Formula	Case	Method	Remark	Result
an isolated pair of neutral He and Sc atoms	lowest electronic state found, the interaction energy over the bare nuclei's repulsion	scalar-relativistic r2SCAN	not checked against measurements	screening function χ at an internuclear separation of 0.05 Å 0.708; screening function χ at an internuclear separation of 0.07 Å 0.632; screening function χ at an internuclear separation of 0.1 Å 0.538; screening function χ at an internuclear separation of 0.125 Å 0.476; screening function χ at an internuclear separation of 0.15 Å 0.426; screening function χ at an internuclear separation of 0.2 Å 0.350
an isolated pair of neutral K and Lu atoms	lowest electronic state found, the interaction energy over the bare nuclei's repulsion	scalar-relativistic r2SCAN	not checked against measurements	screening function χ at an internuclear separation of 0.7 Å 0.0207; screening function χ at an internuclear separation of 0.8 Å 0.0144; screening function χ at an internuclear separation of 0.9 Å 0.0101; screening function χ at an internuclear separation of 1 Å 0.00722; screening function χ at an internuclear separation of 1.1 Å 0.00523; screening function χ at an internuclear separation of 1.2 Å 0.00385
pair of neutral B and Kr atoms in vacuum	lowest electronic state found, interaction energy divided by the bare nuclear Coulomb repulsion	scalar-relativistic r2SCAN	not checked against measurements	screening function χ at an internuclear separation of 1.5 Å 0.00329; screening function χ at an internuclear separation of 1.6 Å 0.00244; screening function χ at an internuclear separation of 1.8 Å 0.00138; screening function χ at an internuclear separation of 2 Å 0.000786; screening function χ at an internuclear separation of 2.2 Å 0.000434; screening function χ at an internuclear separation of 2.4 Å 0.000223
an isolated pair of neutral Li and Co atoms	lowest electronic state found, the interaction energy over the bare nuclei's repulsion	scalar-relativistic r2SCAN	not checked against measurements; r2SCAN's free Co atom has a configuration that isn't the lowest in CCSD(T)	screening function χ at an internuclear separation of 1.1 Å 0.00706; screening function χ at an internuclear separation of 1.2 Å 0.00480; screening function χ at an internuclear separation of 1.3 Å 0.00325; screening function χ at an internuclear separation of 1.4 Å 0.00205; screening function χ at an internuclear separation of 1.5 Å 0.00101; screening function χ at an internuclear separation of 1.6 Å 8.9e-05
an isolated pair of neutral Ca and Cs atoms	lowest electronic state found, the interaction energy over the bare nuclei's repulsion	scalar-relativistic r2SCAN	not checked against measurements	screening function χ at an internuclear separation of 0.25 Å 0.176; screening function χ at an internuclear separation of 0.3 Å 0.136; screening function χ at an internuclear separation of 0.35 Å 0.107; screening function χ at an internuclear separation of 0.4 Å 0.0866; screening function χ at an internuclear separation of 0.45 Å 0.0710; screening function χ at an internuclear separation of 0.5 Å 0.0589
pair of neutral Ir and Pt atoms in vacuum	lowest electronic state found, interaction energy divided by the bare nuclear Coulomb repulsion	scalar-relativistic r2SCAN	not checked against measurements; lacks spin-orbit coupling, which matters here	screening function χ at an internuclear separation of 1.1 Å 0.00246; screening function χ at an internuclear separation of 1.2 Å 0.00165; screening function χ at an internuclear separation of 1.3 Å 0.00110; screening function χ at an internuclear separation of 1.4 Å 0.000713; screening function χ at an internuclear separation of 1.5 Å 0.000445; screening function χ at an internuclear separation of 1.6 Å 0.000258
pair of neutral Mo and Re atoms in vacuum	lowest electronic state found, interaction energy divided by the bare nuclear Coulomb repulsion	scalar-relativistic r2SCAN	not checked against measurements	screening function χ at an internuclear separation of 0.35 Å 0.0812; screening function χ at an internuclear separation of 0.4 Å 0.0636; screening function χ at an internuclear separation of 0.45 Å 0.0500; screening function χ at an internuclear separation of 0.5 Å 0.0391; screening function χ at an internuclear separation of 0.6 Å 0.0250; screening function χ at an internuclear separation of 0.7 Å 0.0166
pair of neutral Ga and Zr atoms in vacuum	lowest electronic state found, interaction energy divided by the bare nuclear Coulomb repulsion	scalar-relativistic r2SCAN	not checked against measurements; r2SCAN's free Zr atom has a configuration that isn't the lowest in CCSD(T)	screening function χ at an internuclear separation of 1.6 Å 0.000972; screening function χ at an internuclear separation of 1.8 Å 0.000399; screening function χ at an internuclear separation of 2 Å 8.7e-05; screening function χ at an internuclear separation of 2.2 Å -0.000135; screening function χ at an internuclear separation of 2.4 Å -0.000250